Q: What does r²SCAN give for Cr5Fe (space group Cmmm)?
A: The free-carrier plasma frequency is 2.35 eV, the square root of the mean-square Fermi velocity is 3.89 ×10⁵ m/s, the figure of merit ρ_0λ is 39.8 ×10⁻¹⁶ Ω m², the ω_p,min is 2.21 eV, the Drude plasma energy (maximum over directions) is 2.46 eV and the product of resistivity and electron mean free path along the most favourable axis is 34.3 ×10⁻¹⁶ Ω m².

Q: What does r²SCAN+rVV10 give for orthorhombic RbCe2S6 (space group #71)?
A: The free-carrier plasma frequency is 0.64 eV, the square root of the mean-square Fermi velocity is 0.90 ×10⁵ m/s, the figure of merit ρ_0λ is 112 ×10⁻¹⁶ Ω m², the ω_p,min is 0.05 eV, the Drude plasma energy (maximum over directions) is 1.11 eV and the product of resistivity and electron mean free path along the most favourable axis is 37.4 ×10⁻¹⁶ Ω m².

Task: estimate the r²SCAN result for tetragonal Ni3Ga2Al (space group #123).
Answer: free-carrier plasma frequency 6.92 eV, square root of the mean-square Fermi velocity 7.37 ×10⁵ m/s, figure of merit ρ_0λ 7.72 ×10⁻¹⁶ Ω m², ω_p,min 6.59 eV, Drude plasma energy (maximum over directions) 7.08 eV and product of resistivity and electron mean free path along the most favourable axis 7.39 ×10⁻¹⁶ Ω m²

Task: estimate the r²SCAN result for Ni13Cu3 (space group Amm2).
Answer: free-carrier plasma frequency 5.78 eV, square root of the mean-square Fermi velocity 3.32 ×10⁵ m/s, figure of merit ρ_0λ 8.15 ×10⁻¹⁶ Ω m², ω_p,min 5.70 eV, Drude plasma energy (maximum over directions) 5.84 eV and product of resistivity and electron mean free path along the most favourable axis 7.69 ×10⁻¹⁶ Ω m²